Relaxed structures from a DFT study of HCl adsorbed on Mo(110) precovered with 5.3 C per nm²

They can include metastable forms and reference structures, such as a clean host or a free molecule. Learned potentials proposed many of the starting structures, and made any amorphous part.

A slab (C6ClHMo64), relaxed in rev-vdW-DF2 with the first 32 atoms held:
72
Lattice="10.9074 0 0 -3.6358 10.2836 0 0 0 25" pbc="T T F"
Mo 0 0 6
Mo 2.727 0 6
Mo 5.454 0 6
Mo 8.181 0 6
Mo -0.909 2.571 6
Mo 1.818 2.571 6
Mo 4.545 2.571 6
Mo 7.272 2.571 6
Mo -1.818 5.142 6
Mo 0.909 5.142 6
Mo 3.636 5.142 6
Mo 6.363 5.142 6
Mo -2.727 7.713 6
Mo 0 7.713 6
Mo 2.727 7.713 6
Mo 5.454 7.713 6
Mo 0.909 1.285 8.226
Mo 3.636 1.285 8.226
Mo 6.363 1.285 8.226
Mo 9.089 1.285 8.226
Mo 0 3.856 8.226
Mo 2.727 3.856 8.226
Mo 5.454 3.856 8.226
Mo 8.181 3.856 8.226
Mo -0.909 6.427 8.226
Mo 1.818 6.427 8.226
Mo 4.545 6.427 8.226
Mo 7.272 6.427 8.226
Mo -1.818 8.998 8.226
Mo 0.909 8.998 8.226
Mo 3.636 8.998 8.226
Mo 6.363 8.998 8.226
Mo 8.177 0.007 10.433
Mo -0.904 2.554 10.381
Mo 6.352 5.149 10.438
Mo 2.716 7.752 10.36
Mo 7.258 10.252 10.437
Mo 2.691 0.006 10.475
Mo 5.447 0.03 10.478
Mo 1.831 2.58 10.539
Mo 4.555 2.584 10.456
Mo 7.266 2.574 10.518
Mo 0.92 5.149 10.466
Mo 9.09 5.094 10.506
Mo 3.649 5.169 10.478
Mo -0.021 7.713 10.481
Mo 5.46 7.704 10.459
Mo 8.173 7.677 10.462
Mo 0.878 0.836 12.648
Mo 9.138 1.323 12.639
Mo 8.236 3.776 12.627
Mo 4.553 6.546 12.606
Mo 1.86 6.765 12.615
Mo 3.622 8.965 12.616
Mo 0.89 9.134 12.564
Mo 3.682 1.658 12.74
Mo 0.015 3.597 12.659
Mo 5.483 3.957 12.724
Mo 7.215 6.306 12.736
Mo 6.213 9.021 12.722
Mo 6.486 1.15 12.848
C 1.831 2.575 12.841
Mo 2.687 4.381 12.804
Mo -0.758 6.156 12.774
Mo -1.986 8.507 12.767
C -0.907 10.175 12.868
C 0.903 5.219 13.571
C 5.202 2.28 13.84
C 4.587 10.267 13.773
C -2.16 7.032 14.095
Cl 6.998 4.662 14.614
H -2.172 6.878 15.183
